Simulation summary

With LC-ωPBE-D3(BJ)/SMD//B3LYP-D4, we obtain for B–O hydrolysis assisted by H3PO4(aq) in borosilicate glass modeled as the B(OH)F–OSi(OH)3 cluster (3 additional explicit water molecules, 1 M etchant, associative mechanism) (remark: this method missed its lab check; rough, as its top isn't a saddle) a Gibbs free energy of activation ΔG‡ at 25 °C for the greatest climb from the reactants or any previously reached minimum (whether or not on the path) of 53.0 kJ/mol and a decadic logarithm of the Eyring–Polanyi rate per bond in s⁻¹ at 25 °C with etchant at 1 mol dm⁻³ of 3.5. With LC-ωPBE-D3(BJ)/SMD//B3LYP-D4, we obtain for the aqueous etching reaction in which HF acts with HCl to split the Si–N bond of Si(NH2)(OH)2-NH2 (a model cluster for Si3N4) (3 extra explicit H2O, [preassociated etchant] = 1 M, associative alternative to the lowest-energy path found) (remark: this method missed its lab check; ωB97M-V's Si-N barriers are far below those from measured etch rates) a Δ‡G at 25 °C (greatest increase from the reactants or any preceding local minimum) of 50.1 kJ/mol. Calculations on the aqueous cleavage of the Si-Si bond of SiF3-Si(SiH3)2GeH3 (a cluster model of SiGe) by HF2⁻ (3 further explicit waters, etchant at 1 mol/L, associative path) with ωB97M-V/C-PCM//B3LYP-D4 (remark: this method missed its lab check) yield a Δ‡G at 25 °C (greatest increase from the reactants or any preceding local minimum) of 40.2 kJ/mol and a decadic logarithm of the Eyring–Polanyi rate per bond in s⁻¹ at 25 °C with etchant at 1 mol dm⁻³ of 5.7. With PBE0-D3(BJ)/SMD//B3LYP-D4, we obtain for the aqueous cleavage of the Si-O bond of SiF3-OTi(OH)3 (a cluster model of a silicate of Ti) by water (helped by H3PO4) (3 further explicit waters, etchant at 1 mol/L, an alternative to the lowest path found, associative path) (remark: this method missed its lab check; the metal has fewer neighbors than in many solids, so may react far more easily than its film; the metal may hold too few waters; forms with a further bridge, which can be much lower, were left out) a Δ‡G at 25 °C (greatest increase from the reactants or any preceding local minimum) of 59.8 kJ/mol.